Ti2HfC (Cmmm, No. 65), neutral O interstitial, 36-atom supercell | hybrid DFT (HSE06) | average DOS within approximately ±0.4 eV of the Fermi level 0.497 states/eV per atom
Mo2C (P-31m, No. 162), Au-on-Mo substitution, 16.7% Au doping | BEEF-vdW | average DOS within approximately ±0.4 eV of the Fermi level 0.532 states/eV per atom
Ni5Pd2PtGe8 (Pm, No. 6), Li-on-Pd substitution (next to 6 Ge, 2 Ni and 2 Pt), on 1 of 4 sublattice sites | DFT-PBEsol | average DOS within approximately ±0.4 eV of the Fermi level 0.326 states/eV per atom
TiSnSe4 (P2/c), Te substituting for Se (next to 2 Sn and 1 Ti), 12.5% Te | rVV10 | average DOS within approximately ±0.4 eV of the Fermi level 0.440 states/eV per atom